Simulation summary

1. calcium aluminum silicon nitride [Cc, no. 9]: r²SCAN cell volume per atom 11.5 A^3/atom